Computed values

When MnFeF6 (R-3) is calculated with DFT-PBEsol (remark: not the ground state), the volume is 13.7 Å³/atom.
We ran DFT-HSE06 on CoPdNi2 (P4/mmm) (remark: doubtful: it relaxed to a cell whose proportions differ from the given one's by over 8%) and found that its bulk modulus is 147 GPa.
We ran PET-OMat-S (machine-learned potential) on Sr2MnSnO6 (I4/m) (+2.4% biaxial strain in the (001) plane) and found that its energy relative to the unstrained cell is 11.31 meV/atom and its mean in-plane stress, positive in tension is 5.731 GPa.
When Ge2Si (P-3m1) (+1.5% biaxial strain in the (0001) plane) is calculated with DFT-PBEsol, the volume is 22.3 Å³/atom.
When ZrAu2 (I4/mmm) is calculated with LDA (VWN), the density of states within about 0.2 eV of the Fermi level is 0.547 states/eV per atom and the mean Fermi velocity is 2.524 10⁵ m/s.
We ran DFT (LDA) on MgZn4SSe4 (I-4m2) (-1% uniaxial strain along [001]) and found that its energy relative to the unstrained cell is 0.322 meV/atom and its uniaxial stress, positive in tension is -0.457 GPa.
When Cs2AuH (R-3m) is calculated with DFT-r2SCAN, the formation energy is -0.28 eV/atom.
We ran DFT-r2SCAN on MgZnO2 (R3m) (-3% uniaxial strain along [11-20]) and found that its volume is 11.7 Å³/atom.
When Y2Pt3Cu (R-3m) is calculated with DFT-PBEsol (remark: without LO-TO splitting), the highest zone-center phonon is 263 cm-1.
When Cu9Sn2Rh (Immm) is calculated with SG4, the formation energy is -0.01 eV/atom.
We ran DFT-r2SCAN on NbW4Mo (C2/m) (at 4 GPa) (remark: without LO-TO splitting) and found that its highest zone-center phonon is 279 cm-1.
When W3Fe5 (P4/mmm) is calculated with DFT-HSE06, the magnetic moment is 1.40 μB/atom.
When copper(II) oxide (P42/mmc) (on the lattice of AgO) is calculated with DFT-PBEsol, the density of states within about 0.2 eV of the Fermi level is 0.625 states/eV per atom, the mean Fermi velocity is 2.731 10⁵ m/s, the Drude plasma energy (mean over directions) is 3.098 eV, the Drude plasma energy (in the basal plane) is 2.644 eV, the Drude plasma energy (along c) is 3.847 eV and the resistivity times mean free path, ρλ (mean over directions) is 15.42 10⁻¹⁶ Ω m².
We ran LDA (VWN) on Zr2CAs (P63/mmc) and found that its calculated band gap is 0.00 eV.
We ran r2SCAN+SOC on LaAgAl6 (P4/mmm) (on the lattice of SrAgAl6) and found that its density of states within about 0.2 eV of the Fermi level is 0.284 states/eV per atom.
We ran DFT-PBEsol on MoPtNi2 (Pmm2) and found that its formation energy is -0.15 eV/atom.
We ran DFT-r2SCAN on K3RbBeSb2 (R3m) (remark: doubtful) and found that its hole mass (harmonic mean over directions) is 1.960 m_e.
We ran DFT-r2SCAN on InAl4AsSb4 (R3m) (+1.5% uniaxial strain along [11-20]) (remark: without LO-TO splitting) and found that its highest zone-center phonon is 353 cm-1.
When GeSi3C4 (P-4m2) (-1.5% uniaxial strain along [001]) is calculated with DFT-PBEsol, the static dielectric constant is 10.6.
When ZnSc2Au (Fm-3m) is calculated with DFT-PBEsol, the volume is 18.5 Å³/atom.
When Ca3LaAl8 (P3m1) is calculated with DFT-PBEsol, the bulk modulus is 62 GPa.
We ran HISS on ZrSnO4 (P21/c) and found that its calculated smallest direct gap is 5.372 eV.
We ran PET-MAD-S 1.6 (machine-learned potential) on PbSi3CGe3 (Pmm2) (+3.6% biaxial strain in the (100) plane) and found that its lowest optical phonon at the zone centre (negative if imaginary) is 79.34 cm⁻¹.
We ran PET-MAD-S 1.6 (machine-learned potential) on Cu2Al2TeSeS2 (P1) and found that its bulk modulus is 69 GPa.
When Cu3C (R-3c) is calculated with r2SCAN+rVV10, the volume is 11.0 Å³/atom.
When CaAg2Ga3 (P6/mmm) is calculated with PET-OMAD-S (machine-learned potential), the elastic constant C44 is 28.08 GPa, the Poisson's ratio (Hill average) is 0.292, the longitudinal speed of sound in a polycrystal is 4.046 km/s, the transverse speed of sound in a polycrystal is 2.191 km/s and the elastic Debye temperature is 274.1 K.
When AgAlSiSe4 (I-4) is calculated with DFT-HSE06, the calculated smallest direct gap is 3.237 eV.
When NaCaAsO4 (I-4) is calculated with DFT-PBEsol, the formation energy is -1.99 eV/atom.
When SrCa3O4 (Pm-3m) (+3% biaxial strain in the (001) plane, other dimensions held) is calculated with PBEsol+D3(BJ) (remark: without LO-TO splitting), the highest zone-center phonon is 408 cm-1.
When SnSiO4 (I41/a) is calculated with DFT-r2SCAN, the volume is 9.7 Å³/atom.
When InGa2P2As (I-4m2) is calculated with DFT-PBEsol, the volume is 22.6 Å³/atom.
When Al4P2AsSb (R3m) (-1.5% biaxial strain in the (0001) plane) is calculated with r2SCAN+D3(BJ), the energy relative to the unstrained cell is 5.672 meV/atom and the mean in-plane stress, positive in tension is -2.696 GPa.